Computed values

Compound	Symmetry	Case	Functional	Remark	Result
brucite-type H₂CdO₂	-	(0001) in-plane biaxial strain of -0.8%	DFT (LDA)	-	softest optical mode frequency at q = 0 (negative if unstable) 269.4 cm^-1
CdMgSSe	#156	-	MACE-MPA-0 (machine-learned potential)	-	softest optical mode frequency at q = 0 (negative if unstable) 58.99 cm^-1
HgCd₃Se₃Te	#156	-	DFT-PBEsol	-	softest optical mode frequency at q = 0 (negative if unstable) 20.59 cm^-1
LaSi₂	#213	-	DFT-r2SCAN	-	softest optical mode frequency at q = 0 (negative if unstable) 44.58 cm^-1
Pb6ZnS7	R-3m	-	MACE-MPA-0 (machine-learned potential)	-	softest optical mode frequency at q = 0 (negative if unstable) -60.01 cm^-1
AlScMgO₄	#160	under an applied pressure of 2 GPa	DFT-PBEsol	-	softest optical mode frequency at q = 0 (negative if unstable) 141.1 cm^-1
PdCoFe	#107	-	MACE-MPA-0 (machine-learned potential)	doubtful: it relaxed to a cell whose proportions differ from the given one's by over 8%	softest optical mode frequency at q = 0 (negative if unstable) 120.9 cm^-1
LaHF	#216	under an applied pressure of 12 GPa	MACE-MPA-0 (machine-learned potential)	-	softest optical mode frequency at q = 0 (negative if unstable) 245.0 cm^-1
Hf₃Si₃N₈	#146	-	PET-OMat-S (machine-learned potential)	-	softest optical mode frequency at q = 0 (negative if unstable) 86.58 cm^-1
NbP	#109	(100) in-plane biaxial strain of -1.5%	DFT-PBE	-	softest optical mode frequency at q = 0 (negative if unstable) 182.1 cm^-1
HfAl₂SrO₆	#155	-	SevenNet-l3i5 (machine-learned potential)	-	softest optical mode frequency at q = 0 (negative if unstable) -230.1 cm^-1
CsCl-type CsAu	Pm-3m	-2% uniaxial strain along [110]	DFT-PBE	-	softest optical mode frequency at q = 0 (negative if unstable) 44.87 cm^-1; mean high-frequency relative permittivity 5.032